Within DFT-r2SCAN, Lu₂TaNbO₈ (C2, monoclinic) (1 + 1 superlattice) is found to have a mean electron effective mass of 3.10 electron masses. Within rSCAN, ZrTiNi2Pd2 (Cmmm) (1 + 1 superlattice) is found to have a density of states within about 0.4 eV of the Fermi level of 0.712 states/eV per atom. Experimentally, NbN (ε, hexagonal, P63/mmc) has a formation enthalpy of -236.6 kJ/mol. δ′-NbN (P6₃/mmc, hexagonal) was studied in r2SCAN+rVV10 (remark: doubtful: it includes the strain energy of another functional's geometry), where its formation energy equals -1.4 eV per atom. CdHgMg₄S₂Te₃Se (Cm, monoclinic) (1 + 1 superlattice) was studied in TASK, where its hole mass (harmonic mean over directions) equals 0.398 m_e. Within LC-ωPBE, MgGeSbAs (P-4) (2 + 2 superlattice) is found to have a calculated band gap of 5.5 eV. Within DFT-PBEsol, CoNiPdInSb (Pmc2₁, orthorhombic) (2 + 2 superlattice) is found to have a formation energy of -0.2 eV per atom. ZrRu₂SiGe (Pmmn, orthorhombic) (2 + 2 superlattice) was studied in DFT-r2SCAN, where its volume equals 16 Å³ per atom. Sc₃GeS₂ (Immm, orthorhombic) was studied in DFT-HSE06, where its volume equals 19 Å³ per atom. Within DFT-r2SCAN, Ti₃In (Pmmn, orthorhombic) is found to have a lattice constant a of 4.789 Å, a lattice constant b of 5.710 Å, a lattice constant c of 5.279 Å, a density of 5.946 g/cm³, a mean distance to the nearest neighbour of 2.837 Å and a mean distance from In to its 12 nearest neighbours of 2.954 Å. When Ta2C (P-3m1) is measured, the band gap is 0 eV (a metal, no gap). Within DFT-PBEsol, anti-CdI2-type Ta₂C is found to have a calculated band gap of 0.0 eV. TaNbIr₆ (P3̄m1, trigonal) (2 + 2 superlattice) was studied in LAK, where its density of states within about 0.4 eV of the Fermi level equals 0.353 states/eV per atom. Within GLLB-SC, CdZn₅S₆ (R3, rhombohedral) is found to have a mean electron effective mass of 0.20 electron masses. Eu₂HFCl₂ (P4̄m2, tetragonal) (1 + 1 superlattice) was studied in DFT-HSE06, where its calculated band gap equals 2.3 eV. Within LDA (VWN), NiAuSn₄ (P4/mmm, tetragonal) is found to have a density of states within about 0.4 eV of the Fermi level of 0.467 states/eV per atom. Ti6TeS (C2/m) (2 + 2 superlattice) was studied in DFT (LDA) (remark: doubtful: it includes the strain energy of another functional's geometry), where its formation energy equals -0.7 eV per atom. Within DFT-PBEsol, YAsTe (Pnma, orthorhombic) is found to have a volume of 24 Å³ per atom. BaAg₂SbAs (I4mm, tetragonal) (3 + 3 superlattice) was studied in DFT-PBEsol, where its density of states within about 0.4 eV of the Fermi level equals 0.357 states/eV per atom. BaCuSb (P63/mmc) was studied in DFT-r2SCAN, where its bulk modulus equals 49 GPa. A 2D sheet of In₂SeS (two layers, turned 180°, S over Se) was studied in r2SCAN+D3(BJ), where its calculated smallest direct gap equals 1.815 eV. MoWSiGe3 (Amm2) (1 + 1 superlattice) was studied in PET-MAD-S 1.6 (machine-learned potential), where its volume equals 15 Å³ per atom. Within DFT-PBEsol, CrMoGe₂O₄ (R3̄m, rhombohedral) (1 + 1 superlattice) is found to have a volume of 12 Å³ per atom. Pb₃SeSI₂ (P2/m, monoclinic) (2 + 2 superlattice) was studied in PET-MAD-S 1.6 (machine-learned potential), where its bulk modulus equals 17 GPa. Within PET-OMat-S (machine-learned potential), Ta₄Al₃Si₃ (P2/c, monoclinic) (2 + 2 superlattice) is found to have a shear modulus (Hill average) of 86.01 GPa, a Young's modulus (Hill average) of 217.1 GPa, a Poisson's ratio (Hill average) of 0.262, a longitudinal speed of sound in a polycrystal of 5.348 km/s, a transverse speed of sound in a polycrystal of 3.038 km/s and an elastic Debye temperature of 400.4 K. Rb₂TiCl₅ (P4/mmm, tetragonal) was studied in DFT-HSE06, where its net magnetic moment equals 0.1 μB per atom.